- rhombohedral Nb2AuC (space group R-3m, No. 166): HSE06 (remark: without LO-TO splitting) highest optical phonon frequency at Γ 668 cm-1
- inverse perovskite Sr3SnO: r2SCAN (remark: without LO-TO splitting) highest optical phonon frequency at Γ 251 cm-1
- tetragonal SrPb4 (space group I4/mmm, No. 139): HSE06 (remark: without LO-TO splitting) highest optical phonon frequency at Γ 104 cm-1
- cubic Ca2ZnGa (space group Fm-3m, No. 225): PET-OMat-S (machine-learned potential) (remark: without LO-TO splitting) highest optical phonon frequency at Γ 184 cm-1
- monoclinic In3Ga3Sb2P4 (space group Cm, No. 8), -1.6% biaxial strain in the (001) plane: CHGNet 0.3.0+D3(BJ) (machine-learned potential) (remark: without LO-TO splitting) highest optical phonon frequency at Γ 287 cm-1
- In2Ga2As3Sb (space group P3m1), -1% biaxial strain in the (0001) plane: GFN1-xTB (tight binding) (remark: without LO-TO splitting) highest optical phonon frequency at Γ 252 cm-1
- Zr6GaZn (space group P-6m2): PBEsol (remark: without LO-TO splitting) highest optical phonon frequency at Γ 221 cm-1
- GeSi4 (space group I-4m2), at 1 GPa: Tersoff (force field) (remark: without LO-TO splitting) highest optical phonon frequency at Γ 531 cm-1